Calculated properties

RuBe7Ge8As16 (P1), (011) surface / DFT (r2SCAN) / surface energy σ 0.80 J/m²
Pd13Ge2 (P-1), (-211) face / RPBE / surface energy σ 1.09 J/m²
Ag16PbMg7Ge8O32 (I-4), (101) surface / DFT (r2SCAN) (remark: may be polar) / surface energy σ 0.79 J/m²
Ta2Zr2C3 (C2/m), (31-1) face / DFT (r2SCAN) / surface energy σ 2.07 J/m²
CuSiAsTe (R3m), (01-12) face / RPBE / surface energy σ 0.16 J/m²
CuScSnS3 (Cmc21), (130) surface / DFT (r2SCAN) / surface energy σ 0.39 J/m²
Pb3Sc5 (P6_3/mcm), (11-22) face / DFT-PBEsol / surface energy σ 1.21 J/m²
HfCdN2 (P3m1), (20-21) face / DFT (r2SCAN) / surface energy σ 1.54 J/m²
Sc2ZnS4 thiospinel, (310) face / r2SCAN+rVV10 / surface energy σ 0.90 J/m²
CuGeAsTe (R3m), (0001) face / DFT (r2SCAN) / surface energy σ 0.45 J/m²
Y5Sb4Se (Immm), (103) face / r2SCAN+rVV10 / surface energy σ 0.91 J/m²
CrB-type PdZr, (010) face / DFT (r2SCAN) / surface energy σ 1.62 J/m²